At the rev-vdW-DF2//r2SCAN+rVV10 level, the etch step ClF(g) → Cl (on the site's own Si) + F (on the site's own Si), with the surface's Si-Si (the named bond) and Si-F parted, and Si-F formed (the first reaction of ClF near the Si-Si back bond of (*Si)3SiF) on Si(111) covered by 1 ML F (one per top Si atom) (A = 1.15 nm² per surface cell) (remark: not checked against measurements) shows an adsorption energy before reaction (negative if bound) of -0.11 eV and a reaction energy (from the separated reactants to the product) of -3.62 eV. At the rev-vdW-DF2//r2SCAN+rVV10 level, the etch step (*N)SiF3 + CH3F(g) → *N(CH3) + SiF4(g) (CH3F breaking the last Si-N back bond; once the site has reacted with 2 HF) on amorphous Si3N4 with 4.3 F and 4.3 NH per nm² (at the Si that starts bonded to F at 1.57, F at 1.58, F at 1.58 and N at 1.67 Å, whose 1.67 Å bond breaks, 1.16 nm² cell) (remark: not checked against measurements; one patch of a glass that a learned potential made; one site of one small amorphous model; the surface is metastable, as it has a lower form) shows an adsorption energy before reaction (negative if bound) of -0.41 eV. According to r2SCAN+rVV10, the ligand transfer F* + Zn(CH3)2 → CH3* + ZnF(CH3), which hands CH3 to a top Si atom (originally bonded to 3 O and 1 F) on amorphous SiO2 with 4.1 F per nm² (1.45 nm² cell) (remark: not checked against measurements; one patch of a glass that a learned potential made; the surface is metastable, as it has a lower form) has an adsorption energy before reaction (negative if bound) of -0.42 eV, a reaction energy (from the separated reactants to the separated products) of 0.30 eV, a reaction energy (from the separated reactants to the adsorbed products, before desorption) of -0.20 eV and a desorption energy of the gaseous product of 0.50 eV. At the r2SCAN+rVV10 level, the reaction AlCl3(g) → AlCl2* + Cl* (dissociative adsorption; AlCl2 goes to the In atom and Cl to the N atom) at two bonded surface atoms (bare In and bare N) on adsorbate-free InN(11-20) (lateral cell area of 1.40 nm²) (remark: not checked against measurements) shows an adsorption energy before reaction (negative if bound) of -3.91 eV and a reaction energy (from the separated reactants to the product) of -0.96 eV. At the rev-vdW-DF2//r2SCAN+rVV10 level, the reaction SiH3(NiPr2) → SiH3* + NiPr2* (dissociative adsorption) on bare GaAs(110) (1.35 nm² cell) (remark: not checked against measurements) shows an adsorption energy before reaction (negative if bound) of -0.71 eV, a reaction energy (from the separated reactants to the product) of -0.22 eV and a reaction energy (from the separated reactants to the product, at the best site found) of -0.26 eV. According to RPBE//r2SCAN+rVV10, the reaction O-H* + InMe3 → O-InMe2* + CH4 (first ligand exchange) on hydroxylated hexagonal La2O3(0001), with 10.0 OH per nm² (1.20 nm² cell) (remark: not checked against measurements) has an adsorption energy before reaction (negative if bound) of -0.40 eV and a reaction energy (from the separated reactants to the separated products, at the best site found) of -1.15 eV. According to HSE06-D3(BJ)//r2SCAN+rVV10, the ligand transfer F* + SnCl4 → Cl* + SnFCl3, which hands Cl to the added Zr atom (originally bonded to 6 F) on β-ZrF4(100) with one added ZrF4 unit (1.54 nm² cell) (remark: not checked against measurements) has an adsorption energy before reaction (negative if bound) of -0.65 eV, a reaction energy (from the separated reactants to the separated products) of 0.63 eV, a reaction energy (from the separated reactants to the adsorbed products, before desorption) of -0.52 eV and a desorption energy of the gaseous product of 1.15 eV. According to RPBE//r2SCAN+rVV10, the etch step NF3(g) → F (on 1 Ge) + NF2 (on 1 O) (NF3 breaking its N-F bond) on pristine rutile GeO2(110) (1.07 nm² slab model) (remark: not checked against measurements; sensitive to the slab's thickness) has an adsorption energy before reaction (negative if bound) of 0.27 eV and a reaction energy (from the separated reactants to the product) of -0.74 eV. According to r2SCAN+rVV10, the reaction AsH2C(CH3)3(g) + CH3* → AsHC(CH3)3* + CH4(g) (exchange with a surface group; the molecule's H atom bonds to the surface group's C atom, and the rest of the molecule stays on the surface) at a surface Al atom on otherwise uncovered (110) surface of AlAs (neighbouring As site occupied by H, cell area 1.36 nm²) (remark: not checked against measurements) has an adsorption energy before reaction (negative if bound) of -1.29 eV, a reaction energy (from the separated reactants to the separated products) of -0.73 eV, a reaction energy (from the separated reactants to the separated products, at the best site found) of -0.80 eV, a reaction energy (from the separated reactants to the adsorbed products, before desorption) of -0.97 eV and a desorption energy of the gaseous product of 0.25 eV. According to RPBE//r2SCAN+rVV10, the reaction Ga(CH3)3(g) + H* → Ga(CH3)2* + CH4(g) (exchange with a surface group; the two bonds swap partners) at a surface Ge atom on H-covered Ge(110) (1.36 nm² cell) (remark: not checked against measurements) has an adsorption energy before reaction (negative if bound) of 0.23 eV, a reaction energy (from the separated reactants to the separated products) of -0.69 eV, a reaction energy (from the separated reactants to the adsorbed products, before desorption) of -0.57 eV and a desorption energy of the gaseous product of -0.12 eV. At the r2SCAN+rVV10 level, the reaction NH3(g) → NH2* + H* (dissociative adsorption; NH2 goes to the Ge atom and H to the Sn atom) at neighbouring atoms of two dimers in one row (bare Ge and bare Sn) on clean Ge(001)-2×1 (2.56 nm² cell) (remark: not checked against measurements) shows an adsorption energy before reaction (negative if bound) of -1.21 eV and a reaction energy (from the separated reactants to the product) of -0.42 eV. At the HSE06-D3(BJ)//r2SCAN+rVV10 with a CCSD(T) cluster correction level, the etch step (*Si)3CH + H(g) → (*Si)2CH2 + *Si• (H• breaking the C-Si back bond, from the C side) on 4H-SiC(000-1) slab whose top-layer C atoms are each capped with a single H (0.98 nm² slab model) (remark: not checked against measurements; on the hexagonally stacked one of this polytype's two terraces) shows an adsorption energy before reaction (negative if bound) of -0.01 eV and a reaction energy (from the separated reactants to the product) of 0.63 eV. According to r2SCAN+rVV10, the reaction Si-H* + Si2Cl6 → Si-Si(SiCl3)Cl2* + HCl (ligand exchange on a hydrogen-ended surface; SiCl3 = trichlorosilyl) on Si0.5Ge0.5(100)-(2×1):H surface (one H per dimer atom) (lateral cell area of 1.22 nm²) (remark: not checked against measurements; one random arrangement of the alloy) has an adsorption energy before reaction (negative if bound) of -0.49 eV, a reaction energy (from the separated reactants to the separated products) of 0.36 eV, a reaction energy (from the separated reactants to the separated products, at the best site found) of 0.28 eV, a reaction energy (from the separated reactants to the adsorbed products, before desorption) of 0.32 eV and a desorption energy of the gaseous product of 0.04 eV. According to RPBE//r2SCAN+rVV10, the reaction O-H* + BMe3 → O-BMe2* + CH4 (first ligand exchange) on hydroxylated α-Al2O3(0001), with 15.3 bridging OH per nm² (1.37 nm² cell) (remark: not checked against measurements) has an adsorption energy before reaction (negative if bound) of 0.32 eV, a reaction energy (from the separated reactants to the separated products) of -0.59 eV, a reaction energy (from the separated reactants to the adsorbed products, before desorption) of -0.50 eV and a desorption energy of the gaseous product of -0.09 eV. At the r2SCAN+rVV10 level, the ligand transfer F* + Si(CH3)3(NMe2) → NMe2* + SiF(CH3)3, which hands NMe2 to a top Hf atom (originally bonded to 6 F) on HfF4(100) (1.52 nm² cell) (remark: not checked against measurements) shows an adsorption energy before reaction (negative if bound) of -1.85 eV, a reaction energy (from the separated reactants to the separated products) of -0.37 eV, a reaction energy (from the separated reactants to the adsorbed products, before desorption) of -1.23 eV and a desorption energy of the gaseous product of 0.85 eV. According to HSE06-D3(BJ)//r2SCAN+rVV10, the etch step NF3(g) → F (on 1 C) + NF2 (near the surface, with no covalent bond to it) (NF3 breaking its N-F bond) on bare diamond(100), with symmetric dimers (2×1) (1.01 nm² cell) (remark: not checked against measurements; r2SCAN+rVV10's magnetism here may be an artefact) has an adsorption energy before reaction (negative if bound) of -0.10 eV.